First-principles data

The reaction Cl* + aniline → NHPh* + HCl on β-Si3N4(0001) terminated with 6.0 Cl/nm² and 6.0 NH/nm² (cell footprint 1.50 nm², gas pressure set to 10 Pa) was studied in transition-state theory on r²SCAN+rVV10 (remark: this method missed its lab check on sticking probabilities), where its log10 of the site-normalised net rate (s⁻¹) at 150 °C, parallel reactions not considered equals -18.9, its log10 of the site-normalised net rate (s⁻¹) at 250 °C, parallel reactions not considered equals -15.6, its log10 of the site-normalised net rate (s⁻¹) at 350 °C, parallel reactions not considered equals -13.3 and its log10 of the site-normalised net rate (s⁻¹) at 450 °C, parallel reactions not considered equals -11.7. The reaction TiCl4 → TiCl3* + Cl* at a full inhibitor layer of (dimethylamino)trimethylsilane (bound by SiMe3(NMe2) → SiC5H14N* + ½ H2; 1.9 per nm²), less one molecule per cell, on clean (0001) facet of Ru (cell footprint 1.57 nm², gas pressure set to 10 Pa) was studied in transition-state theory on optB88-vdW//r²SCAN+rVV10 (remark: not checked against measurements; an unconfirmed saddle; the product can fall back, so it assumes a further step that takes 1 s; with estimated vibrations), where its log10 of the site-normalised net rate (s⁻¹) at 150 °C, parallel reactions not considered equals -3.9, its log10 of the site-normalised net rate (s⁻¹) at 250 °C, parallel reactions not considered equals -3.0 and its log10 of the site-normalised net rate (s⁻¹) at 350 °C, parallel reactions not considered equals -2.3. Within transition-state theory on optB88-vdW//r²SCAN+rVV10, the reaction O-[C2H6ClSi]* + MoCl5 → O-MoCl4* + [C2H6ClSi]Cl at a full inhibitor layer of dichlorodimethylsilane (bound by SiMe2Cl2 + H* → SiC2H6Cl* + HCl; 2.8 per nm²) on OH-terminated amorphous SiO2 (4.1 OH nm⁻²) (cell footprint 1.45 nm², gas pressure set to 10 Pa) (remark: not checked against measurements; an unconfirmed saddle; one patch of a glass that a learned potential made; the slab has a lower form; with estimated vibrations) is found to have a log10 of the site-normalised net rate (s⁻¹) at 250 °C, parallel reactions not considered of -19.6, a log10 of the site-normalised net rate (s⁻¹) at 400 °C, parallel reactions not considered of -15.7 and a log10 of the site-normalised net rate (s⁻¹) at 550 °C, parallel reactions not considered of -13.2. Within transition-state theory on optB88-vdW//r²SCAN+rVV10, the reaction ethanedithiol → C2H5S2* + H* (by S-H scission; ethanedithiol = 1,2-ethanedithiol) on OH-terminated amorphous Al2O3 (7.2 OH nm⁻²) (cell footprint 1.11 nm², gas pressure set to 10 Pa) (remark: r2SCAN+rVV10 missed its lab check on sticking probabilities; one patch of a glass that a learned potential made; the product can fall back, so it assumes a further step that takes 1 s; the slab has a lower form; with estimated vibrations) is found to have a log10 of the site-normalised net rate (s⁻¹) at 150 °C, parallel reactions not considered of -5.5, a log10 of the site-normalised net rate (s⁻¹) at 250 °C, parallel reactions not considered of -7.4, a log10 of the site-normalised net rate (s⁻¹) at 350 °C, parallel reactions not considered of -8.7 and a log10 of the site-normalised net rate (s⁻¹) at 450 °C, parallel reactions not considered of -9.7. Within transition-state theory on r²SCAN+rVV10, the reaction MoCl5 → MoCl4* + Cl* at a full inhibitor layer of 1,3-dimethylimidazol-2-ylidene (bound by IMe → C5H7N2* + ½ H2; 3.4 per nm²) on bare W(110) (1.48 nm² cell, gas at 10 Pa) (remark: not checked against measurements; an unconfirmed saddle; the inhibitors move aside, over an unknown barrier; the product can fall back, so it assumes a further step that takes 1 s; with estimated vibrations) is found to have a log10 of the site-normalised net rate (s⁻¹) at 250 °C, parallel reactions not considered of 1.8, a log10 of the site-normalised net rate (s⁻¹) at 400 °C, parallel reactions not considered of 1.6 and a log10 of the site-normalised net rate (s⁻¹) at 550 °C, parallel reactions not considered of 1.5. The reaction Si(OH)(OtBu)3 → Si(OH)(OtBu)2* + OtBu* (Si(OH)(OtBu)3 = tris(tert-butoxy)(hydroxy)silane) on bare Mo(110) (1.12 nm² cell, gas at 10 Pa) was studied in transition-state theory on optB88-vdW//r²SCAN+rVV10 (remark: r2SCAN+rVV10 missed its lab check on sticking probabilities; crowded by its periodic images; the adsorbed molecule has a nearly broken bond; with estimated vibrations), where its log10 of the site-normalised net rate (s⁻¹) at 150 °C, parallel reactions not considered equals 4.2, its log10 of the site-normalised net rate (s⁻¹) at 250 °C, parallel reactions not considered equals 4.2, its log10 of the site-normalised net rate (s⁻¹) at 350 °C, parallel reactions not considered equals 4.1 and its log10 of the site-normalised net rate (s⁻¹) at 450 °C, parallel reactions not considered equals 4.0. The reaction Hf(NEtMe)4 → HfC12H32N4(H)* (in which the surface's O-H bond parts, with what it took from the surface in brackets; Hf(NEtMe)4 = tetrakis(ethylmethylamido)hafnium) at a full inhibitor layer of bis(dimethylamino)dimethylsilane (bound by SiMe2(NMe2)2 + H* → SiC4H12N* + C2H7N; 1.7 per nm²), less one molecule per cell, on amorphous HfO2 with 6.7 OH per nm² (1.19 nm² cell, gas at 10 Pa) was studied in transition-state theory on ωB97M-V//r²SCAN+rVV10 (remark: not checked against measurements; a product has no bond to the surface, and might desorb; crowded by its periodic images; one patch of a glass that a learned potential made; the product can fall back, so it assumes a further step that takes 1 s; with estimated vibrations), where its log10 of the site-normalised net rate (s⁻¹) at 150 °C, parallel reactions not considered equals -2.9, its log10 of the site-normalised net rate (s⁻¹) at 250 °C, parallel reactions not considered equals -4.7 and its log10 of the site-normalised net rate (s⁻¹) at 350 °C, parallel reactions not considered equals -7.2.